TiPt2O6 (P4_2/mnm, No. 136) by r2SCAN+U → shear modulus 85 GPa, Young's modulus 229 GPa
ZrPb2O6 (P2_1/c, No. 14) by DFT-r2SCAN → shear modulus 66 GPa, Young's modulus 176 GPa
Sn2Ca2SrO7 (Cmc2_1, No. 36) by r2SCAN+rVV10 → shear modulus 70 GPa, Young's modulus 182 GPa
Sc2SbTe (R-3m, No. 166) by DFT-r2SCAN → shear modulus 40 GPa, Young's modulus 101 GPa
pyrochlore Pt2Eu2O7 by DFT-r2SCAN → shear modulus 89 GPa, Young's modulus 232 GPa
In8ZrRu(BO3)10 (P1) by DFT-r2SCAN → shear modulus 77 GPa, Young's modulus 202 GPa
NiLaNH2 (P4/mmm, No. 123) by DFT-r2SCAN → shear modulus 92 GPa, Young's modulus 225 GPa
strontium diazenide (I4/mmm, No. 139) by r2SCAN+rVV10 → shear modulus 40 GPa, Young's modulus 102 GPa
Ga2Zr9C6 (P-31m, No. 162) by DFT-r2SCAN → shear modulus 92 GPa, Young's modulus 223 GPa
MgBeSn2P4 (I-4) by DFT-r2SCAN → shear modulus 39 GPa, Young's modulus 99 GPa
ZnV2TiC2 (R-3m, No. 166) by DFT-r2SCAN → shear modulus 126 GPa, Young's modulus 307 GPa
Mg5Pd4Sb4 (P-43m) by DFT-r2SCAN → shear modulus 33 GPa, Young's modulus 89 GPa
Co2TeO6 (P4_2/mnm, No. 136) by r2SCAN+U → shear modulus 123 GPa, Young's modulus 316 GPa
GeWO5 (P4/n, No. 85) by DFT-r2SCAN → shear modulus 51 GPa, Young's modulus 118 GPa
Sr3GeO (Pnma) by r2SCAN+rVV10 → shear modulus 37 GPa, Young's modulus 89 GPa
strontium iodate (Pa-3, No. 205) by DFT-r2SCAN → shear modulus 10 GPa, Young's modulus 24 GPa
Hf2ON2 (P1, No. 1) by r2SCAN+rVV10 → shear modulus 109 GPa, Young's modulus 282 GPa
mercury titanate (R-3c, No. 167) by DFT-r2SCAN → shear modulus 87 GPa, Young's modulus 230 GPa
PdSe2O5 (C2/c, No. 15) by r2SCAN+rVV10 → shear modulus 18 GPa, Young's modulus 45 GPa
Bi3Pd12Mn (P4/mmm, No. 123) by DFT-r2SCAN → shear modulus 46 GPa, Young's modulus 126 GPa
Al2Mg3BaSi2O10F2 (P-1, No. 2) by DFT-r2SCAN → shear modulus 49 GPa, Young's modulus 125 GPa
Os2Al2Si (I4/mmm) by DFT-r2SCAN → shear modulus 106 GPa, Young's modulus 276 GPa
AlNiSi (F-43m, No. 216) by DFT-r2SCAN → shear modulus 70 GPa, Young's modulus 181 GPa
Pd7Te (Fm-3m, No. 225) by DFT-r2SCAN → shear modulus 26 GPa, Young's modulus 73 GPa
ordered CdTe0.75S0.25 (I-42m, No. 121) by r2SCAN+rVV10 → shear modulus 14 GPa, Young's modulus 38 GPa
ZnAu7 (I4/mmm, No. 139) by DFT-r2SCAN → shear modulus 21 GPa, Young's modulus 61 GPa
A-gadolinium oxide by DFT-r2SCAN → shear modulus 50 GPa, Young's modulus 135 GPa; vs experiment: Gd2O3 (monoclinic, C2/m): shear modulus 58 GPa (polycrystal, 293 K, zero porosity, read from graph); Gd2O3 (phase not stated): Young's modulus 124 GPa (ceramic, containing about 2% Tb, sintered at 1500 C)
BiAu2YLa4 (C2/m, No. 12) by r2SCAN+rVV10 → shear modulus 18 GPa, Young's modulus 48 GPa
Pd2Ni9B10 (C2/m, No. 12) by DFT-PBEsol → shear modulus 101 GPa, Young's modulus 270 GPa
Ba2ZnN2 (I4/mmm) by DFT-r2SCAN → shear modulus 25 GPa, Young's modulus 65 GPa
Ti6Au2N5 (R-3m, No. 166) by DFT-r2SCAN → shear modulus 81 GPa, Young's modulus 217 GPa
YSiTe3 (R-3, No. 148) by r2SCAN+D4 → shear modulus 14 GPa, Young's modulus 34 GPa